Computed values

We ran PET-MAD-S 1.6 (machine-learned potential) on Fr3CuAg2As2 (C2/m) and found that its volume is 34 A^3/atom.
When TaCrNi₂O₆ (R3) is calculated with DFT-r2SCAN (remark: doubtful), the electron effective mass is 3.04 mₑ.
When GaSc₃Y₄O₁₂ (P-1) is calculated with MACE-MPA-0 (machine-learned potential), the minimum optical phonon frequency ω_min at the Γ point (imaginary modes negative) is 91.86 cm⁻¹.
We ran DFT-r2SCAN on AgHfSi₂ (P4/nmm) (with the lattice vectors of HfCuSi₂) and found that its mean nearest-neighbor separation is 2.618 Å and its mean Ag-site bond distance (CN = 8) is 2.611 Å.